bare Co(0001), surface Co atom (bonded to 9 Co, and to Zn of the adsorbate; level with the adsorbate-free surface's top heavy atom; one of 3 alike) beside reacted ZnMe2 (split into CH3Zn (on Co) and CH3 (on Co)), coverage 1.19 per nm²
functional: PBEsol ΔSCF on r²SCAN+rVV10 geometries
remark: its lab check passed, but had no case like this; its calibration, in a metal, may not carry over; other products may be lower; about the mean of a spin-split line
Co 2p3/2 core-level binding energy (CLBE, Fermi-level reference, aligned to one measured peak): 778.22 eV

bare W(110) slab, Co atom (in C5H5Co; bonded to 5 C, and to 4 W of the surface) of the adsorbed product of the step Co(C5H5)(CO)* → Co(C5H5)* + CO* (earlier: CoCp(CO)2 dissociates at its bond to CO), 0.88 nm⁻² coverage
functional: PBEsol ΔSCF on r²SCAN+rVV10 geometries
remark: its lab check passed, but had no case like this; its calibration, in a metal, may not carry over; the product may have lower forms; less sure for a transition metal in a compound
Co 2p3/2 core-level binding energy (CLBE, Fermi-level reference, aligned to one measured peak): 778.78 eV